First-principles data

- BaGe2Br6 (space group No. 12): r2SCAN+rVV10 exfoliation energy 14.8 meV/Å², exfoliation energy 58 meV/atom, layer ionisation energy 6.18 eV, layer electron affinity 3.63 eV
- ZrTa2Te6 (space group No. 12): r2SCAN+rVV10 exfoliation energy 23.4 meV/Å², exfoliation energy 97 meV/atom, exfoliation energy from a better stacking 24.0 meV/Å², layer states at Fermi level 0.64 per eV per atom, layer work function 4.62 eV
- C5H3ClCuN2O2 (space group No. 57): r2SCAN+rVV10 exfoliation energy 27.6 meV/Å², exfoliation energy 49 meV/atom, layer ionisation energy 4.27 eV, layer electron affinity 3.70 eV
- CoO2 (space group P-3m1): r2SCAN+U+rVV10 exfoliation energy 22.3 meV/Å², exfoliation energy 50 meV/atom, exfoliation energy from a better stacking 22.5 meV/Å², layer ionisation energy 8.69 eV
- TlOBr (space group No. 59): r2SCAN+rVV10 exfoliation energy 14.4 meV/Å², exfoliation energy 38 meV/atom, layer ionisation energy 7.46 eV
- neodymium tribromide (space group No. 63): r2SCAN+rVV10 (remark: 4f levels left out) exfoliation energy 15.1 meV/Å², exfoliation energy 71 meV/atom, layer ionisation energy 7.21 eV, layer electron affinity 3.81 eV, layer thickness between outermost nuclei 4.37 Å
- Tl2SbOF5 (space group No. 107): r2SCAN+rVV10 exfoliation energy 53.1 meV/Å², exfoliation energy 198 meV/atom, exfoliation energy without relaxing the layer 115.6 meV/Å², layer step in vacuum level 3.30 eV, layer thickness between outermost nuclei 3.73 Å
- Ca3HgCl8 (space group R-3m): r2SCAN+rVV10 exfoliation energy 10.8 meV/Å², exfoliation energy 51 meV/atom, layer ionisation energy 8.08 eV
- Nb3SI3Br4 (space group No. 156): r2SCAN+rVV10 exfoliation energy 16.7 meV/Å², exfoliation energy 71 meV/atom, layer step in vacuum level 0.50 eV, layer thickness between outermost nuclei 3.40 Å
- HgBr2 (space group P-3m1): r2SCAN+rVV10 exfoliation energy 13.1 meV/Å², exfoliation energy 61 meV/atom, layer ionisation energy 7.24 eV, layer electron affinity 4.68 eV
- Cu2TiSe3 (space group No. 11): r2SCAN+rVV10 exfoliation energy 19.5 meV/Å², exfoliation energy 64 meV/atom, layer ionisation energy 5.12 eV, layer electron affinity 4.80 eV
- AlCrSe3 (space group No. 36): r2SCAN+rVV10 exfoliation energy 18.2 meV/Å², exfoliation energy 42 meV/atom, layer ionisation energy 6.08 eV, layer electron affinity 5.08 eV
- PtGeS4 (space group No. 12): r2SCAN+rVV10 exfoliation energy 19.8 meV/Å², exfoliation energy 69 meV/atom, layer ionisation energy 6.39 eV
- lead monoselenide (space group No. 139): r2SCAN+rVV10 exfoliation energy 16.7 meV/Å², exfoliation energy 79 meV/atom, exfoliation energy from a better stacking 30.4 meV/Å², layer ionisation energy 4.60 eV
- BiSbTe3 (space group No. 10): r2SCAN+rVV10 exfoliation energy 19.5 meV/Å², exfoliation energy 63 meV/atom, layer ionisation energy 5.32 eV
- UIClF (space group No. 160): r2SCAN+rVV10 exfoliation energy 12.5 meV/Å², exfoliation energy 48 meV/atom, layer step in vacuum level 0.13 eV